Task: estimate the PBEsol result for RhPd3 in C2/m.
Answer: shortest distance from Rh to another atom 2.694 Å